DFT results

We ran optB88-vdW//rev-vdW-DF2 on the reaction CH3C(O)2CHC(CH2)O* → CH3C(O)2CC(CH2)O* + H* on Mo(111) (remark: not checked against measurements) and found that its ΔE_rxn (species adsorbed separately) is 0.02 eV.

When a free pair of neutral chlorine and silver atoms (lowest electronic state found, relative to the separate atoms) is calculated with scalar-relativistic Hartree-Fock (remark: not checked against measurements), the interaction energy at a separation of 2 Å is -1.061 eV.

When tetragonal Sc2Ir5SiB2 (P4/mbm, tetragonal) (r2SCAN structure) is calculated with LAK + Boltzmann transport with a constant mean free path (remark: the same calculation in r2SCAN missed its lab check; so anisotropic that a polycrystal's value can lie far from the mean), the ordinary Hall coefficient for B ∥ a and ω_cτ ≪ 1 at 295 K (R_H < 0 for electrons) is -2.92 ×10⁻¹⁰ m³/C, the R_H (ordinary, B → 0, B ∥ c, T = 295 K, negative if electron-like) is -12.9 ×10⁻¹⁰ m³/C and the 295 K ordinary Hall coeff. (low field, avg. over directions, − for electrons, + for holes) is -6.24 ×10⁻¹⁰ m³/C.

When one impact of a neutral 25 eV Ar atom on clean Cu(111) (incident along the normal, on a line that passes 1.39 Å from Cu at the top and 1.43 Å from Cu at the top, slab at 0 K, at the moment of the greatest force on the projectile) is calculated with r2SCAN+rVV10 on r2SCAN geometries (remark: not checked against measurements; one trajectory, not a mean), the potential energy V (zero for the slab at rest with the projectile far away) is 13.00 eV.

We ran rev-vdW-DF2 on the surface dissociation step CH2N* + * → CH2* + N* on Al/Co-terminated CoAl(110) (remark: this method missed its lab check) and found that its activation energy from the adsorbed reactant is 1.85 eV.

When the reaction MoCl5 → MoCl4* + Cl* at a full inhibitor layer of methanethiol (bound by MeSH → CH3S* + ½ H2; 6.2 per nm²), less one molecule per cell, on bare TiN(100) slab (1.78 nm² cell) is calculated with r2SCAN+rVV10, the partial charge of the reacting Ti atom at the transition state from Bader analysis is 1.98 e, the partial charge of the reacting Mo atom at the transition state from Bader analysis is 1.71 e and the partial charge of the reacting Cl atom at the transition state from Bader analysis is -0.64 e.

When the reaction Si-Si + HF → Si-F + H-Si of one molecule with one Si-Si bond in SiOₓ (amorphous, x = 1.5, cell formula Si44O66) (at one 2.42 Å bond picked for a low transition state, with the attacked Si bonded to 2 O and 2 Si, and the leaving Si to 2 O and 2 Si at angles of 101°, 105° and 125° to the bond) is calculated with r2SCAN+rVV10 (remark: the glass is a bond-switching model), the calculated Γ-point band gap of the cell before the molecule is introduced is 3.04 eV, the calculated zone-center band gap of the supercell with the intact molecule next to the reaction site is 3.03 eV, the calculated HOMO–LUMO gap of the transition-state cell at Γ is 3.25 eV and the calculated product-state energy gap of the cell at the Gamma point is 3.23 eV.

We ran r2SCAN+rVV10 on the reaction [C6H13S]* + HfCp(NMe2)3 → NMe2* + [C6H13S]Hf(C5H5)(NMe2)2 (HfCp(NMe2)3 = (cyclopentadienyl)tris(dimethylamido)hafnium) at a full inhibitor layer of hexanethiol (bound by HexSH + OH* → C6H13S* + H2O; 4.2 per nm²), less one molecule per cell, on a-HfO2 with a surface OH coverage of 6.7 per nm² (1.19 nm² cell) (remark: not checked against measurements; one patch of a glass that a learned potential made) and found that its reaction energy with the products still adsorbed, referenced to the separated reactants is -0.85 eV and its ΔE_r for non-interacting reactants going to non-interacting products is 0.04 eV.

We ran RPBE//rev-vdW-DF2 on adsorbed Ir(CH2CHCH2)(CO)3 on Al/Ir-terminated IrAl(110) (remark: the same calculation in rev-vdW-DF2 missed its lab check; some starts fell apart, so it may be short-lived) and found that its surface binding energy of the adsorbate, E_b (negative if bound) is -1.69 eV and its E_f (vs. Ir(s), CH4(g), H2O(g), H2(g)) is 8.23 eV.

We ran HISS on a-In2O3 with interstitial H (180-atom sample no. 4) (remark: a learned potential made the glass; not checked against measurements) and found that its (+1/-1) transition level below the conduction band minimum (most stable site for each charge state, hydride only for charge -1) is -0.76 eV and its E_c − E(+1/-1), lowest-energy site for each charge state is -0.54 eV.

When the reaction 5 CoSi(s) + Co(acac)2(g) → 3 Co2Si(s) + 2 SiO2(s) + 13/2 C(s) + 7/2 CH4(g) (acac: acetylacetonate) is calculated with RPBE//rev-vdW-DF2 (remark: this method missed its lab check, putting depositions too far uphill), the ΔE_elec of reaction is -9.00 eV, the Gibbs free energy change at 200 °C for gaseous reactants and products each at 1 bar is -10.19 eV, the Gibbs free energy change at 300 °C for gaseous reactants and products each at 1 bar is -10.39 eV and the Gibbs free energy change at 400 °C for gaseous reactants and products each at 1 bar is -10.59 eV.

When hexagonal NbRh3 (P6_3/mmc, hexagonal) (averaged over orientations, single crystal with fully diffuse surfaces) is calculated with r2SCAN + spin-orbit coupling + a Boltzmann size-effect model (remark: not checked against measurements; its bulk resistivity comes from a calculation that missed its lab check), the ρ(295 K) of a square wire, w = h = 5 nm is 31.0 micro-ohm cm, the ρ(295 K) of a square wire, w = h = 10 nm is 21.1 micro-ohm cm, the ρ(295 K) of a square wire, w = h = 20 nm is 16.1 micro-ohm cm and the ρ(295 K) of a square wire, w = h = 50 nm is 13.1 micro-ohm cm.

When the ligand transfer O* + Hhfac → O-H* + hfac*, which hands hfac to a top Mo atom (originally bonded to 6 O) on clean (010)-oriented α-MoO3 slab (1.29 nm² cell) is calculated with HSE06-D3(BJ)//r2SCAN+rVV10 (remark: not checked against measurements; a surface atom is also pulled from its site; the slab may be too thin), the ΔE from the separated reactants to the product is 0.43 eV.

When the H_i–Cl_C center in 4H-carborundum (4H polytype, charge -1, C1 but nearly Cs symmetry, local vibrational mode: the 3rd highest of 3) is calculated with r2SCAN, the change in harmonic wavenumber upon deuteration at the defect's H site is -365.6 cm⁻¹ and the harmonic frequency ratio r = ω(H)/ω(D) for deuterium substitution of the defect's hydrogen is 1.349.

We ran rev-vdW-DF2 on Mo in place of one Co atom in the top plane of the ferromagnetic Co(0001) surface (remark: this method missed its lab check on pure metals) and found that its E_f(Mo_Co) vs. solid Mo and FM bulk Co is 0.75 eV and its segregation energy relative to the equivalent site 4.0 Å below the surface (negative if this site is favored) is 0.15 eV.

When the H_i–V_Mg center in MgO (magnesium monoxide) (charge +1, spin 1, about Cs symmetry, nucleus: O with 5 Mg at 2.12 to 2.23 Å, 2.96 Å from the atom with the most spin) is calculated with r2SCAN on HSE06 geometries (remark: HSE06, which gave the structure, may spread the hole too far), the ¹⁷O nuclear quadrupole coupling e²Qq/h is -9.56 MHz and the net spin within the atom's Voronoi cell is 0.537 electrons.